Relaxed structures from a DFT study of the In vacancy at the In core of the 90° Shockley partial in InP (F-43m)

They can include metastable forms and reference structures, such as a clean host or a free molecule. Learned potentials proposed many of the starting structures, and made any amorphous part.

The defect in the dipole's cell (In287P288, net moment 1 μB), relaxed in r2SCAN:
575
Lattice="20.4103 -20.5032 0.021 22.9027 20.5032 -0.0398 0 0 16.707" pbc="T T T"
In 23.633 -16.656 0.019
In 18.706 -13.234 0.01
P 11.42 -10.67 0.024
In 8.973 -6.355 0.018
In 30.704 -6.426 0.019
P 30.782 -3.859 0.004
P 37.7 -3.925 -0.002
P 8.897 -3.789 0.02
In 3.978 -2.981 0.014
In 1.137 0.43 0.012
P 36.884 2.937 -0.006
P 17.416 6.405 -0.008
P 24.589 6.418 -0.011
P 31.879 6.359 0.038
In 34.305 7.25 -0.006
In 19.802 7.258 -0.013
In 27.009 7.266 -0.003
P 12.655 9.793 -0.016
P 19.836 9.818 -0.002
P 27.056 9.83 -0.007
In 15.047 10.633 0.027
In 22.229 10.686 -0.013
In 29.476 10.69 0.008
P 22.187 13.248 -0.016
P 29.458 13.257 -0.012
In 17.397 14.029 -0.007
In 24.592 14.102 -0.02
P 24.468 16.661 -0.035
In 19.647 17.496 -0.031
P 3.569 -0.44 0.084
In 8.343 0.426 0.075
In 31.857 3.779 0.11
P 15.01 13.183 0.084
In 33.186 -3.084 0.285
P 33.935 -0.612 0.9
P 36.008 -0.625 1.742
P 15.492 -0.253 1.811
In 11.8 0.647 1.834
In 13.931 3.89 1.94
In 12.679 -6.305 2.035
P 12.771 -3.734 1.951
In 15.271 -2.774 2.033
P 30.038 -0.493 1.999
P 22.905 -0.424 2.038
In 17.954 0.421 1.997
In 25.347 0.447 1.982
In 40.868 0.449 2.045
P 18.441 2.968 2.039
P 11.474 3.131 2.035
In 6.773 3.902 2.045
In 9.071 7.294 2.026
P 17.637 -17.506 2.093
In 20.049 -16.647 2.101
P 19.92 -14.093 2.096
P 27.092 -14.057 2.072
In 15.033 -13.266 2.1
In 22.326 -13.238 2.095
P 15.039 -10.688 2.094
P 22.288 -10.682 2.086
P 29.452 -10.669 2.075
In 31.865 -9.894 2.082
In 10.214 -9.77 2.116
In 17.465 -9.815 2.092
In 24.686 -9.816 2.087
P 31.848 -7.355 2.088
P 17.515 -7.251 2.088
P 24.719 -7.262 2.079
P 10.236 -7.184 2.105
In 19.941 -6.394 2.084
In 27.118 -6.415 2.08
P 27.222 -3.857 2.067
P 5.241 -3.813 2.111
P 20.086 -3.838 2.081
In 36.518 -3.139 2.1
In 22.505 -2.966 2.068
In 29.618 -3.036 2.087
In 7.667 -2.919 2.14
In 4.837 0.434 2.139
P 4.414 2.976 2.08
P 25.686 2.993 2.054
In 35.545 3.719 2.08
In 20.832 3.834 2.057
In 28.143 3.822 2.067
P 35.508 6.316 2.07
P 13.849 6.44 2.072
P 20.986 6.398 2.074
P 28.234 6.39 2.078
In 30.669 7.235 2.13
In 16.243 7.262 2.072
In 23.384 7.272 2.076
P 16.247 9.81 2.109
P 23.434 9.835 2.078
P 30.704 9.817 2.096
In 18.637 10.661 2.086
In 25.844 10.695 2.079
P 18.591 13.216 2.09
P 25.82 13.26 2.072
In 20.977 14.087 2.074
In 28.237 14.126 2.078
P 20.849 16.645 2.058
In 23.237 17.513 2.053
P 22.869 20.061 2.058
In 34.229 -6.535 2.218
P 33.029 2.885 2.248
P 7.309 -0.37 2.263
P 34.168 -3.996 2.407
In 32.343 0.418 2.643
P 12.39 -0.487 4.011
In 28.812 0.428 4.032
In 37.095 0.429 3.993
P 16.411 -3.778 4.143
In 11.622 -2.952 4.092
P 19.221 -0.405 4.109
P 26.423 -0.435 4.117
P 39.579 -0.435 4.061
In 14.825 0.41 4.121
In 21.68 0.436 4.121
P 14.927 2.99 4.127
P 22.043 2.984 4.141
P 36.855 2.971 4.149
In 17.316 3.837 4.135
In 24.465 3.849 4.141
In 39.297 3.839 4.133
In 10.269 3.978 4.138
P 10.26 6.509 4.124
In 12.67 7.287 4.145
P 24.454 16.654 4.145
In 19.646 17.527 4.134
P 21.246 -17.52 4.187
In 23.645 -16.66 4.192
P 16.281 -14.106 4.182
P 23.516 -14.106 4.184
In 18.702 -13.244 4.181
In 25.908 -13.246 4.177
P 11.422 -10.684 4.196
P 18.679 -10.685 4.175
P 25.857 -10.695 4.174
In 28.252 -9.863 4.166
In 13.838 -9.773 4.174
In 21.092 -9.827 4.174
P 21.139 -7.27 4.166
P 28.249 -7.323 4.169
P 13.867 -7.191 4.154
In 30.662 -6.588 4.182
In 23.542 -6.398 4.165
In 9.03 -6.262 4.196
In 16.31 -6.342 4.162
P 30.64 -4.065 4.16
P 37.71 -3.9 4.202
P 23.679 -3.843 4.154
P 9.054 -3.655 4.209
In 3.957 -2.987 4.19
In 26.082 -2.982 4.153
In 18.874 -2.949 4.155
P 3.594 -0.438 4.193
In 1.174 0.434 4.162
P 29.345 2.947 4.177
P 7.892 3.106 4.158
P 31.875 6.349 4.242
P 17.406 6.399 4.168
P 24.599 6.414 4.157
In 34.308 7.233 4.165
In 19.799 7.252 4.16
In 27.019 7.273 4.162
P 12.647 9.829 4.166
P 19.83 9.81 4.171
P 27.074 9.844 4.163
In 15.055 10.618 4.203
In 22.225 10.679 4.166
In 29.496 10.722 4.175
P 22.183 13.239 4.162
P 29.507 13.304 4.162
In 17.399 14.046 4.184
In 24.585 14.096 4.158
In 31.841 3.77 4.33
P 15.03 13.159 4.26
In 8.375 0.593 4.425
In 32.925 -3.119 4.485
P 32.245 -0.63 5.123
In 10.866 0.624 5.695
P 30.164 -0.628 5.942
P 36.128 -0.499 6.138
P 17.525 -7.247 6.24
In 19.949 -6.395 6.248
P 20.092 -3.838 6.229
In 29.58 -3.123 6.233
In 22.514 -2.968 6.241
P 22.885 -0.424 6.212
In 40.838 0.434 6.152
In 25.306 0.46 6.221
P 18.467 2.978 6.244
P 25.664 3.003 6.239
P 11.437 3.068 6.189
In 20.875 3.84 6.238
In 13.821 3.899 6.191
In 28.107 3.851 6.236
P 13.835 6.444 6.237
In 9.069 7.296 6.226
In 23.394 7.266 6.246
P 25.808 13.243 6.245
In 20.979 14.097 6.247
In 28.223 14.101 6.245
P 20.845 16.657 6.226
In 23.235 17.525 6.231
P 22.876 20.077 6.202
P 17.612 -17.517 6.265
In 20.032 -16.66 6.272
P 19.909 -14.104 6.272
P 27.09 -14.059 6.282
In 15.076 -13.225 6.271
In 22.317 -13.249 6.272
P 15.057 -10.66 6.259
P 22.28 -10.691 6.266
P 29.452 -10.665 6.26
In 31.861 -9.873 6.28
In 10.217 -9.778 6.284
In 17.482 -9.807 6.259
In 24.678 -9.826 6.259
P 24.707 -7.273 6.257
P 31.848 -7.332 6.294
P 10.234 -7.191 6.283
In 27.107 -6.443 6.259
In 12.678 -6.322 6.267
P 27.187 -3.89 6.253
P 5.211 -3.846 6.272
P 12.745 -3.738 6.275
In 36.511 -3.047 6.274
In 7.622 -2.939 6.278
In 15.256 -2.94 6.276
In 4.668 0.429 6.33
In 18.132 0.429 6.266
P 4.4 2.983 6.271
In 35.64 3.842 6.28
In 6.768 3.896 6.27
P 20.99 6.402 6.25
P 28.222 6.411 6.258
P 35.558 6.402 6.255
In 16.238 7.256 6.256
In 30.655 7.26 6.306
P 16.244 9.805 6.293
P 23.432 9.827 6.253
P 30.698 9.834 6.271
In 18.639 10.652 6.26
In 25.843 10.681 6.252
P 18.599 13.205 6.263
In 34.24 -6.524 6.363
P 7.05 -0.437 6.373
P 15.662 -0.396 6.378
P 33.217 2.941 6.429
P 34.193 -3.98 6.481
In 33.844 0.465 6.817
P 10.707 -0.421 8.086
P 26.608 -0.423 8.239
In 29.1 0.438 8.182
In 37.37 0.404 8.171
In 28.277 -9.807 8.345
P 21.135 -7.258 8.343
P 13.898 -7.241 8.334
In 16.34 -6.404 8.344
In 23.543 -6.392 8.344
P 16.48 -3.849 8.333
P 23.686 -3.83 8.332
In 18.927 -2.993 8.335
In 26.091 -2.954 8.333
In 11.306 -2.936 8.282
P 19.341 -0.455 8.319
P 39.762 -0.449 8.287
In 21.748 0.441 8.314
P 36.884 2.936 8.348
P 7.949 2.99 8.341
P 22.057 2.99 8.332
P 29.376 2.978 8.304
P 14.946 3.149 8.34
In 10.295 3.926 8.28
In 17.368 3.89 8.338
In 24.474 3.865 8.332
In 39.301 3.852 8.329
P 24.592 6.421 8.342
P 10.258 6.464 8.308
In 34.304 7.245 8.348
In 12.661 7.268 8.328
In 19.822 7.275 8.342
P 12.651 9.807 8.338
P 27.054 9.828 8.347
In 22.234 10.69 8.341
P 22.188 13.251 8.338
P 29.45 13.25 8.343
In 17.398 14.031 8.347
In 24.592 14.104 8.334
P 24.465 16.662 8.32
In 19.648 17.497 8.323
P 21.233 -17.52 8.365
In 23.629 -16.654 8.374
P 16.286 -14.093 8.365
P 23.517 -14.097 8.363
In 18.707 -13.236 8.363
In 25.899 -13.197 8.355
P 11.418 -10.676 8.378
P 18.677 -10.676 8.354
P 25.876 -10.648 8.351
In 13.846 -9.81 8.355
In 21.092 -9.819 8.353
P 28.303 -7.254 8.35
In 8.964 -6.369 8.374
In 30.705 -6.427 8.371
P 30.782 -3.859 8.357
P 37.7 -3.924 8.351
P 8.874 -3.805 8.377
In 3.974 -2.98 8.37
P 3.563 -0.439 8.443
In 1.133 0.43 8.368
In 8.261 0.428 8.434
P 17.425 6.437 8.35
P 31.878 6.357 8.391
In 27.013 7.265 8.35
P 19.838 9.829 8.352
In 15.048 10.635 8.382
In 29.474 10.684 8.362
P 15.01 13.184 8.438
In 14.651 0.643 8.483
In 31.856 3.777 8.462
In 33.186 -3.084 8.639
P 33.934 -0.612 9.254
In 11.96 0.635 10.016
P 36.008 -0.625 10.096
P 12.753 -3.741 10.305
In 25.366 0.448 10.335
P 17.637 -17.506 10.448
P 27.089 -14.058 10.429
P 22.288 -10.68 10.441
P 29.45 -10.663 10.429
In 31.863 -9.892 10.444
In 17.468 -9.826 10.447
In 24.686 -9.815 10.442
P 31.847 -7.353 10.443
P 17.52 -7.262 10.448
P 24.718 -7.259 10.433
In 19.945 -6.404 10.438
In 27.117 -6.413 10.434
In 12.678 -6.321 10.393
P 27.22 -3.855 10.421
P 20.097 -3.845 10.436
In 15.276 -2.96 10.408
In 22.517 -2.965 10.421
In 29.617 -3.035 10.441
P 30.033 -0.492 10.351
P 15.826 -0.446 10.45
P 22.926 -0.423 10.398
In 18.237 0.432 10.421
In 40.87 0.449 10.402
P 4.409 2.976 10.436
P 18.483 2.986 10.429
P 25.692 2.995 10.411
P 11.429 3.094 10.386
In 35.544 3.718 10.434
In 28.148 3.824 10.422
In 6.769 3.9 10.409
In 20.883 3.851 10.426
P 35.508 6.315 10.424
P 20.995 6.41 10.433
P 28.236 6.391 10.433
P 13.84 6.496 10.437
In 9.064 7.302 10.388
In 16.252 7.268 10.449
In 23.395 7.278 10.433
P 23.436 9.84 10.433
In 18.639 10.665 10.444
In 25.847 10.697 10.434
P 18.592 13.219 10.445
P 25.819 13.261 10.426
In 20.978 14.089 10.429
In 28.236 14.126 10.434
P 20.849 16.646 10.413
In 23.237 17.514 10.408
P 22.872 20.063 10.418
In 20.049 -16.646 10.456
P 19.919 -14.092 10.451
In 15.032 -13.27 10.455
In 22.326 -13.237 10.451
P 15.039 -10.692 10.451
In 10.215 -9.773 10.472
P 10.234 -7.186 10.46
P 5.238 -3.814 10.466
In 36.517 -3.138 10.454
In 7.662 -2.919 10.504
In 4.825 0.434 10.504
In 13.808 3.969 10.463
In 30.67 7.235 10.485
P 16.248 9.815 10.464
P 30.704 9.817 10.451
In 34.228 -6.534 10.573
P 7.293 -0.373 10.64
P 33.028 2.885 10.601
P 34.168 -3.995 10.761
In 32.34 0.418 10.996
P 12.408 -0.459 12.276
In 37.094 0.429 12.347
P 39.579 -0.434 12.416
In 28.812 0.429 12.389
P 21.247 -17.519 12.543
P 16.281 -14.106 12.537
P 23.516 -14.106 12.54
In 18.702 -13.243 12.537
In 25.909 -13.246 12.535
P 18.678 -10.684 12.534
P 25.857 -10.695 12.528
In 28.252 -9.862 12.525
In 13.838 -9.771 12.53
In 21.092 -9.826 12.53
P 21.138 -7.268 12.525
P 28.248 -7.321 12.524
P 13.868 -7.189 12.513
In 30.661 -6.587 12.537
In 16.317 -6.357 12.531
In 23.541 -6.396 12.521
P 30.639 -4.063 12.514
P 16.43 -3.799 12.538
P 23.678 -3.84 12.513
In 3.958 -2.987 12.547
In 18.89 -2.959 12.513
In 26.081 -2.98 12.509
In 11.646 -2.915 12.471
P 26.423 -0.432 12.479
In 1.178 0.435 12.524
In 21.738 0.437 12.507
P 29.346 2.948 12.534
P 14.925 2.974 12.499
P 22.057 2.988 12.515
P 36.855 2.972 12.503
P 7.896 3.095 12.514
In 17.312 3.828 12.534
In 39.297 3.839 12.488
In 24.476 3.854 12.502
In 10.266 3.981 12.501
P 17.407 6.393 12.532
P 24.604 6.418 12.514
P 10.26 6.512 12.476
In 34.308 7.234 12.519
In 12.669 7.292 12.541
In 19.799 7.251 12.524
In 27.023 7.277 12.517
P 12.646 9.833 12.528
P 19.831 9.81 12.527
P 27.077 9.848 12.518
In 22.225 10.68 12.522
In 29.5 10.727 12.53
P 22.184 13.24 12.516
P 29.513 13.31 12.516
In 17.399 14.047 12.54
In 24.586 14.097 12.513
P 24.455 16.655 12.5
In 19.646 17.528 12.489
In 23.647 -16.66 12.551
P 11.423 -10.682 12.552
In 9.037 -6.252 12.555
P 37.71 -3.899 12.556
P 9.071 -3.645 12.559
P 3.598 -0.438 12.564
P 19.303 -0.423 12.559
In 14.821 0.389 12.641
P 31.876 6.351 12.597
In 15.055 10.62 12.562
P 15.031 13.161 12.614
In 31.842 3.771 12.685
In 32.924 -3.118 12.839
In 8.418 0.583 12.783
P 32.244 -0.629 13.477
In 10.938 0.658 14.019
P 30.164 -0.627 14.298
P 36.127 -0.499 14.491
In 40.837 0.435 14.506
P 11.476 3.096 14.527
P 17.613 -17.517 14.619
In 20.032 -16.66 14.627
P 19.909 -14.103 14.628
P 27.095 -14.064 14.637
In 15.075 -13.222 14.626
In 22.317 -13.248 14.627
P 15.057 -10.657 14.614
P 22.28 -10.69 14.621
P 29.454 -10.668 14.616
In 31.861 -9.872 14.643
In 10.221 -9.767 14.639
In 17.48 -9.801 14.619
In 24.677 -9.825 14.613
P 24.706 -7.271 14.612
P 31.847 -7.331 14.649
P 10.246 -7.179 14.637
P 17.524 -7.243 14.612
In 19.947 -6.39 14.609
In 27.106 -6.442 14.614
In 12.687 -6.283 14.622
P 27.186 -3.889 14.609
P 5.22 -3.842 14.625
P 20.089 -3.837 14.6
P 12.787 -3.705 14.631
In 29.579 -3.122 14.588
In 22.508 -2.967 14.602
In 36.511 -3.047 14.628
In 7.636 -2.937 14.63
In 15.301 -2.768 14.637
P 22.896 -0.426 14.608
In 17.99 0.398 14.636
In 25.31 0.461 14.592
P 4.408 2.981 14.627
P 18.448 2.956 14.622
P 25.667 3.004 14.601
In 20.837 3.829 14.602
In 35.639 3.844 14.634
In 6.778 3.89 14.626
In 28.109 3.853 14.593
P 13.846 6.394 14.594
P 20.989 6.394 14.607
P 28.225 6.414 14.614
P 35.559 6.403 14.609
In 9.075 7.29 14.587
In 16.228 7.251 14.625
In 23.389 7.263 14.602
P 16.244 9.803 14.646
P 23.433 9.826 14.607
P 30.703 9.839 14.625
In 18.637 10.649 14.616
In 25.843 10.682 14.606
P 18.6 13.203 14.617
P 25.812 13.244 14.599
In 20.979 14.096 14.602
In 28.227 14.104 14.599
P 20.845 16.657 14.58
In 23.235 17.524 14.585
P 22.874 20.076 14.558
In 34.239 -6.524 14.717
P 7.089 -0.433 14.741
In 4.7 0.428 14.692
In 13.917 3.819 14.689
In 30.657 7.265 14.66
P 34.192 -3.979 14.835
P 33.217 2.941 14.783
P 15.545 -0.261 14.93
In 33.843 0.465 15.171
P 10.834 -0.377 16.456
In 29.102 0.438 16.54
In 37.368 0.405 16.524
In 11.341 -2.918 16.637
P 26.612 -0.425 16.604
P 39.759 -0.45 16.639
In 10.313 3.909 16.619
P 21.235 -17.52 16.718
P 16.285 -14.092 16.718
P 23.519 -14.098 16.715
In 25.9 -13.198 16.706
P 18.677 -10.674 16.711
P 25.876 -10.649 16.703
In 13.846 -9.795 16.708
In 21.091 -9.816 16.708
In 28.278 -9.81 16.699
P 21.134 -7.257 16.701
P 28.303 -7.256 16.704
P 13.9 -7.228 16.685
In 16.332 -6.352 16.703
In 23.542 -6.392 16.7
P 16.458 -3.808 16.697
P 23.684 -3.832 16.691
In 18.899 -2.967 16.693
In 26.089 -2.955 16.689
P 19.276 -0.434 16.688
In 21.681 0.439 16.681
P 14.959 2.729 16.685
P 7.964 2.984 16.696
P 22.043 2.985 16.686
P 29.378 2.978 16.66
In 17.2 3.845 16.68
In 24.457 3.861 16.687
In 39.301 3.853 16.682
P 10.273 6.454 16.662
In 12.685 7.249 16.676
